{"formula": "isolated neutral Sn–Tl atom pair", "case": "lowest electronic state found, head-on collision, vs. center-of-mass energy", "xc": "scalar-relativistic Hartree-Fock", "remark": "not checked against measurements; lacks spin-orbit coupling, which matters here", "distance of closest approach (at 1 eV) [Å]": 2.273, "distance of closest approach (at 3 eV) [Å]": 2.118, "distance of closest approach (at 10 eV) [Å]": 1.858, "distance of closest approach (at 30 eV) [Å]": 1.584, "distance of closest approach (at 100 eV) [Å]": 1.294}
{"formula": "an isolated pair of neutral C and Ne atoms", "case": "lowest electronic state found, head-on collision, by centre-of-mass energy", "xc": "scalar-relativistic r²SCAN", "remark": "not checked against measurements", "distance of closest approach (at 1000 eV) [Å]": 0.2438, "distance of closest approach (at 3000 eV) [Å]": 0.1331}
{"formula": "isolated neutral H–Hf atom pair", "case": "lowest electronic state found, head-on collision, vs. center-of-mass energy", "xc": "scalar-relativistic ωB97M-V", "remark": "not checked against measurements; lacks spin-orbit coupling, which matters here", "distance of closest approach (at 1 eV) [Å]": 1.241, "distance of closest approach (at 3 eV) [Å]": 1.153, "distance of closest approach (at 10 eV) [Å]": 0.975, "distance of closest approach (at 30 eV) [Å]": 0.764, "distance of closest approach (at 100 eV) [Å]": 0.540}
{"formula": "isolated neutral Ca–Tc atom pair", "case": "lowest electronic state found, head-on collision, vs. center-of-mass energy", "xc": "scalar-relativistic LDA", "remark": "not checked against measurements", "distance of closest approach (at 1000 eV) [Å]": 0.572, "distance of closest approach (at 3000 eV) [Å]": 0.3923}
{"formula": "an isolated pair of neutral F and Ru atoms", "case": "lowest electronic state found, head-on collision, by centre-of-mass energy", "xc": "scalar-relativistic ωB97M-V", "remark": "not checked against measurements", "distance of closest approach (at 1 eV) [Å]": 1.417, "distance of closest approach (at 3 eV) [Å]": 1.366, "distance of closest approach (at 10 eV) [Å]": 1.251, "distance of closest approach (at 30 eV) [Å]": 1.083, "distance of closest approach (at 100 eV) [Å]": 0.854, "distance of closest approach (at 300 eV) [Å]": 0.658}
{"formula": "an isolated pair of neutral Ge and Nb atoms", "case": "lowest electronic state found, head-on collision, by centre-of-mass energy", "xc": "scalar-relativistic LDA", "remark": "not checked against measurements", "distance of closest approach (at 1 eV) [Å]": 1.769, "distance of closest approach (at 3 eV) [Å]": 1.703, "distance of closest approach (at 10 eV) [Å]": 1.556, "distance of closest approach (at 30 eV) [Å]": 1.348, "distance of closest approach (at 100 eV) [Å]": 1.086, "distance of closest approach (at 300 eV) [Å]": 0.841}
{"formula": "isolated neutral Br–Cs atom pair", "case": "lowest electronic state found, head-on collision, vs. center-of-mass energy", "xc": "scalar-relativistic MP2", "remark": "not checked against measurements", "distance of closest approach (at 1 eV) [Å]": 2.170, "distance of closest approach (at 3 eV) [Å]": 2.077, "distance of closest approach (at 10 eV) [Å]": 1.868, "distance of closest approach (at 30 eV) [Å]": 1.582, "distance of closest approach (at 100 eV) [Å]": 1.245, "distance of closest approach (at 300 eV) [Å]": 0.950}
{"formula": "isolated neutral Rh–Bi atom pair", "case": "lowest electronic state found, head-on collision, vs. center-of-mass energy", "xc": "scalar-relativistic CCSD(T)", "remark": "not checked against measurements", "distance of closest approach (at 300 eV) [Å]": 1.015}
{"formula": "isolated neutral He–Ti atom pair", "case": "lowest electronic state found, head-on collision, vs. center-of-mass energy", "xc": "scalar-relativistic LDA", "remark": "not checked against measurements", "distance of closest approach (at 1000 eV) [Å]": 0.2097, "distance of closest approach (at 3000 eV) [Å]": 0.1081}
{"formula": "isolated neutral Hf–Re atom pair", "case": "lowest electronic state found, head-on collision, vs. center-of-mass energy", "xc": "scalar-relativistic LDA", "remark": "not checked against measurements", "distance of closest approach (at 300 eV) [Å]": 0.969, "distance of closest approach (at 1000 eV) [Å]": 0.752, "distance of closest approach (at 3000 eV) [Å]": 0.575}
{"formula": "isolated neutral K–Mn atom pair", "case": "lowest electronic state found, head-on collision, vs. center-of-mass energy", "xc": "scalar-relativistic CCSD(T)", "remark": "not checked against measurements; less sure, as one determinant describes the pair poorly", "distance of closest approach (at 3 eV) [Å]": 2.109}
{"formula": "isolated neutral Mg–Cl atom pair", "case": "lowest electronic state found, head-on collision, vs. center-of-mass energy", "xc": "scalar-relativistic r²SCAN", "remark": "not checked against measurements", "distance of closest approach (at 1 eV) [Å]": 1.631, "distance of closest approach (at 3 eV) [Å]": 1.559, "distance of closest approach (at 10 eV) [Å]": 1.402, "distance of closest approach (at 30 eV) [Å]": 1.171, "distance of closest approach (at 100 eV) [Å]": 0.846, "distance of closest approach (at 300 eV) [Å]": 0.609}
{"formula": "isolated neutral Si–I atom pair", "case": "lowest electronic state found, head-on collision, vs. center-of-mass energy", "xc": "scalar-relativistic ωB97M-V", "remark": "not checked against measurements", "distance of closest approach (at 1000 eV) [Å]": 0.562, "distance of closest approach (at 3000 eV) [Å]": 0.3767}
{"formula": "isolated neutral Ge–I atom pair", "case": "lowest electronic state found, head-on collision, vs. center-of-mass energy", "xc": "scalar-relativistic LDA", "remark": "not checked against measurements", "distance of closest approach (at 1 eV) [Å]": 1.881, "distance of closest approach (at 3 eV) [Å]": 1.810, "distance of closest approach (at 10 eV) [Å]": 1.651, "distance of closest approach (at 30 eV) [Å]": 1.431, "distance of closest approach (at 100 eV) [Å]": 1.145, "distance of closest approach (at 300 eV) [Å]": 0.901}
{"formula": "isolated neutral Ge–Xe atom pair", "case": "lowest electronic state found, head-on collision, vs. center-of-mass energy", "xc": "scalar-relativistic CCSD(T)", "remark": "not checked against measurements", "distance of closest approach (at 1 eV) [Å]": 2.398, "distance of closest approach (at 3 eV) [Å]": 2.132, "distance of closest approach (at 10 eV) [Å]": 1.810, "distance of closest approach (at 30 eV) [Å]": 1.506, "distance of closest approach (at 100 eV) [Å]": 1.175, "distance of closest approach (at 300 eV) [Å]": 0.911}
{"formula": "an isolated pair of neutral Ru and W atoms", "case": "lowest electronic state found, head-on collision, by centre-of-mass energy", "xc": "scalar-relativistic ωB97M-V", "remark": "not checked against measurements", "distance of closest approach (at 300 eV) [Å]": 0.941, "distance of closest approach (at 1000 eV) [Å]": 0.717, "distance of closest approach (at 3000 eV) [Å]": 0.528}
{"formula": "isolated neutral H–Ge atom pair", "case": "lowest electronic state found, head-on collision, vs. center-of-mass energy", "xc": "scalar-relativistic LDA", "remark": "not checked against measurements", "distance of closest approach (at 1 eV) [Å]": 1.070, "distance of closest approach (at 3 eV) [Å]": 1.001, "distance of closest approach (at 10 eV) [Å]": 0.857, "distance of closest approach (at 30 eV) [Å]": 0.667, "distance of closest approach (at 100 eV) [Å]": 0.4435, "distance of closest approach (at 300 eV) [Å]": 0.2887}
{"formula": "isolated neutral Mn–Bi atom pair", "case": "lowest electronic state found, head-on collision, vs. center-of-mass energy", "xc": "scalar-relativistic r²SCAN", "remark": "not checked against measurements", "distance of closest approach (at 1000 eV) [Å]": 0.662, "distance of closest approach (at 3000 eV) [Å]": 0.480}
{"formula": "isolated neutral Sr–Pd atom pair", "case": "lowest electronic state found, head-on collision, vs. center-of-mass energy", "xc": "scalar-relativistic LDA", "remark": "not checked against measurements", "distance of closest approach (at 1000 eV) [Å]": 0.670, "distance of closest approach (at 3000 eV) [Å]": 0.4741}
{"formula": "isolated neutral As–Au atom pair", "case": "lowest electronic state found, head-on collision, vs. center-of-mass energy", "xc": "scalar-relativistic ωB97M-V", "remark": "not checked against measurements", "distance of closest approach (at 1 eV) [Å]": 1.859, "distance of closest approach (at 3 eV) [Å]": 1.774, "distance of closest approach (at 10 eV) [Å]": 1.612, "distance of closest approach (at 30 eV) [Å]": 1.409, "distance of closest approach (at 100 eV) [Å]": 1.159, "distance of closest approach (at 300 eV) [Å]": 0.927}
{"formula": "an isolated pair of neutral N and Cd atoms", "case": "lowest electronic state found, head-on collision, by centre-of-mass energy", "xc": "scalar-relativistic CCSD(T)", "remark": "not checked against measurements", "distance of closest approach (at 1 eV) [Å]": 1.870, "distance of closest approach (at 3 eV) [Å]": 1.622, "distance of closest approach (at 10 eV) [Å]": 1.366, "distance of closest approach (at 30 eV) [Å]": 1.123, "distance of closest approach (at 100 eV) [Å]": 0.857, "distance of closest approach (at 300 eV) [Å]": 0.645}
{"formula": "isolated neutral Ti–La atom pair", "case": "lowest electronic state found, head-on collision, vs. center-of-mass energy", "xc": "scalar-relativistic Hartree-Fock", "remark": "not checked against measurements", "distance of closest approach (at 3000 eV) [Å]": 0.4347}
{"formula": "isolated neutral Se–Cs atom pair", "case": "lowest electronic state found, head-on collision, vs. center-of-mass energy", "xc": "scalar-relativistic ωB97M-V", "remark": "not checked against measurements", "distance of closest approach (at 1 eV) [Å]": 2.166, "distance of closest approach (at 3 eV) [Å]": 2.045, "distance of closest approach (at 10 eV) [Å]": 1.812, "distance of closest approach (at 30 eV) [Å]": 1.538, "distance of closest approach (at 100 eV) [Å]": 1.221, "distance of closest approach (at 300 eV) [Å]": 0.937}
{"formula": "an isolated pair of neutral Be and Mn atoms", "case": "lowest electronic state found, head-on collision, by centre-of-mass energy", "xc": "scalar-relativistic CCSD(T)", "remark": "not checked against measurements; less sure, as one determinant describes the pair poorly", "distance of closest approach (at 3 eV) [Å]": 1.619}
{"formula": "an isolated pair of neutral F and Mn atoms", "case": "lowest electronic state found, head-on collision, by centre-of-mass energy", "xc": "scalar-relativistic PBE0", "remark": "not checked against measurements", "distance of closest approach (at 1 eV) [Å]": 1.336, "distance of closest approach (at 3 eV) [Å]": 1.285, "distance of closest approach (at 10 eV) [Å]": 1.170, "distance of closest approach (at 30 eV) [Å]": 0.997, "distance of closest approach (at 100 eV) [Å]": 0.754, "distance of closest approach (at 300 eV) [Å]": 0.564}
{"formula": "an isolated pair of neutral Hg atoms", "case": "lowest electronic state found, head-on collision, by centre-of-mass energy", "xc": "scalar-relativistic PBE0", "remark": "not checked against measurements", "distance of closest approach (at 1 eV) [Å]": 2.436, "distance of closest approach (at 3 eV) [Å]": 2.179, "distance of closest approach (at 10 eV) [Å]": 1.892, "distance of closest approach (at 30 eV) [Å]": 1.627, "distance of closest approach (at 100 eV) [Å]": 1.329, "distance of closest approach (at 300 eV) [Å]": 1.064}
{"formula": "isolated neutral N–Re atom pair", "case": "lowest electronic state found, head-on collision, vs. center-of-mass energy", "xc": "scalar-relativistic ωB97M-V", "remark": "not checked against measurements", "distance of closest approach (at 300 eV) [Å]": 0.662, "distance of closest approach (at 1000 eV) [Å]": 0.4613, "distance of closest approach (at 3000 eV) [Å]": 0.3112}
{"formula": "isolated neutral I–Cs atom pair", "case": "lowest electronic state found, head-on collision, vs. center-of-mass energy", "xc": "scalar-relativistic Hartree-Fock", "remark": "not checked against measurements", "distance of closest approach (at 1 eV) [Å]": 2.490, "distance of closest approach (at 3 eV) [Å]": 2.361, "distance of closest approach (at 10 eV) [Å]": 2.101, "distance of closest approach (at 30 eV) [Å]": 1.759, "distance of closest approach (at 100 eV) [Å]": 1.368, "distance of closest approach (at 300 eV) [Å]": 1.047}
{"formula": "isolated neutral C–Mg atom pair", "case": "lowest electronic state found, head-on collision, vs. center-of-mass energy", "xc": "scalar-relativistic Hartree-Fock", "remark": "not checked against measurements", "distance of closest approach (at 1 eV) [Å]": 1.582, "distance of closest approach (at 3 eV) [Å]": 1.472, "distance of closest approach (at 10 eV) [Å]": 1.262, "distance of closest approach (at 30 eV) [Å]": 0.949, "distance of closest approach (at 100 eV) [Å]": 0.648, "distance of closest approach (at 300 eV) [Å]": 0.4497}
{"formula": "isolated neutral O–Os atom pair", "case": "lowest electronic state found, head-on collision, vs. center-of-mass energy", "xc": "scalar-relativistic PBE0", "remark": "not checked against measurements; lacks spin-orbit coupling, which matters here", "distance of closest approach (at 1 eV) [Å]": 1.300, "distance of closest approach (at 3 eV) [Å]": 1.266, "distance of closest approach (at 10 eV) [Å]": 1.183, "distance of closest approach (at 30 eV) [Å]": 1.052, "distance of closest approach (at 100 eV) [Å]": 0.863}
{"formula": "isolated neutral F–Ti atom pair", "case": "lowest electronic state found, head-on collision, vs. center-of-mass energy", "xc": "scalar-relativistic LDA", "remark": "not checked against measurements", "distance of closest approach (at 1 eV) [Å]": 1.251, "distance of closest approach (at 3 eV) [Å]": 1.216, "distance of closest approach (at 10 eV) [Å]": 1.123, "distance of closest approach (at 30 eV) [Å]": 0.966, "distance of closest approach (at 100 eV) [Å]": 0.748, "distance of closest approach (at 300 eV) [Å]": 0.567}
{"formula": "isolated neutral B–Ag atom pair", "case": "lowest electronic state found, head-on collision, vs. center-of-mass energy", "xc": "scalar-relativistic ωB97M-V", "remark": "not checked against measurements", "distance of closest approach (at 1000 eV) [Å]": 0.3881, "distance of closest approach (at 3000 eV) [Å]": 0.2471}